When the reaction Cl(g) → Cl(surface) on initially bare Rh(111), after adsorbing 5.4 Cl per nm² (0.75 nm² cell) is calculated with r2SCAN+rVV10 (remark: this method missed its lab check; r2SCAN+rVV10's magnetism here may be an artefact), the mean ΔE_rxn from zero up to this coverage is -3.70 eV.
We ran r²SCAN on an In atom (bonded to 4 O and 1 H; to 5 O without the defect; 1.97 Å from the defect) at interstitial H (charge -1; as H on metal; nearest metals In at 1.9 Å, In at 2.0 Å, In at 2.3 Å, Ga at 3.2 Å and In at 3.3 Å) in amorphous InGaO_x (In/Ga = 2/1) (remark: such values missed their lab check, which had only other elements; a learned potential made the glass; usually not the lowest form at this charge) and found that its nuclear quadrupole interaction constant C_Q(¹¹⁵In) is -219 MHz and its asymmetry parameter of the nuclear quadrupole interaction is 0.63.
When the band of the Si-O stretch of OH bonded to Si (mixed with the bend of OH bonded to Si; antisymmetric Si-O stretch of OH bonded to Si; 5 modes per cell) at the reacting site before the step Si-O-H* + HfCl4 → Si-O-HfCl3* + HCl (earlier: SiCl4 binds at O-H and loses Cl as HCl, then H2O replaces the grafted group's Cl with OH, releasing HCl (three times)) on hydroxylated (101) face of α-cristobalite SiO₂ with 4.9 OH nm⁻² present as single silanols (cell area 1.6 nm²) is calculated with r2SCAN+rVV10 (remark: such values missed their lab check in r2SCAN+rVV10), the minimum harmonic wavenumber among the band's modes is 886 1/cm, the highest harmonic frequency in the band is 951 1/cm, the band position in the harmonic approximation with the electric vector perpendicular to the surface is 927 1/cm and the harmonic wavenumber ν̃ probed by an in-plane electric field is 913 1/cm.
When a tantalum-for-zirconium substitution paired with an aluminum-for-zirconium substitution in baddeleyite (ZrO₂) (most stable geometry for each charge state) is calculated with DD-r2SCAN (remark: not checked against measurements), the lowest eigenvalue of the elastic dipole tensor in charge state 0 (positive for lattice expansion) is -21.4 eV, the intermediate eigenvalue of the elastic dipole tensor in charge state 0 (positive for lattice expansion) is -13.0 eV and the largest principal value of the elastic dipole tensor in charge state 0 (positive for lattice expansion) is -6.4 eV.